Computed values

Crystal; Space group; Case; Theory; Result
ScPd2Pb; Fm-3m; -; DFT (r2SCAN); "mass density 10.56 g cm⁻³; energy above the convex hull of competing phases 9 meV/atom; cohesive energy 4.46 eV per atom; total DOS at the Fermi energy 0.44 per eV per atom"
Ta4Mo3Ir; Im-3m; -; DFT (PBEsol); "rigidity modulus 113 GPa; modulus of elasticity 297 GPa"
zirconium tungstate; C2/c; -; DFT (r2SCAN); net magnetic moment μ 0.00 μB/atom
CaAcIn2; Fm-3m; -; DFT (r2SCAN); net magnetic moment μ 0.00 μB/atom
Er2Cu3In5; Cmc2_1; -; DFT (r2SCAN); formation energy -0.36 eV per atom
HgC2NH8Br3; P21/m; -; r2SCAN+rVV10; formation energy -0.40 eV per atom
Ti5N2; C2/c; dilute limit of Sb doping; DFT (r2SCAN); "enthalpy of dissolution per Sb atom 1.50 eV; E_sol(Sb) at the solubility limit 3.27 eV; Sb solute misfit volume ΔV 4.2 Å3"
LaRhC2(110) surface; P4_1; -; DFT (r2SCAN); surface formation energy 1.19 J/m^2
Y8Al7CrO24; P-1; -; r2SCAN0; "mass density 5.49 g cm⁻³; energy above the convex hull of competing phases 3 meV/atom"
LaMgGa4; P6/mmm; -; r2SCAN+rVV10; incompressibility 71 GPa
PrNiSb; P63/mmc; (11-24) surface, no spin; DFT (r2SCAN); vacuum work function 3.36 eV
Rb2CdSnTe4; I-42m; -; HSE06+D3; formation energy -0.78 eV per atom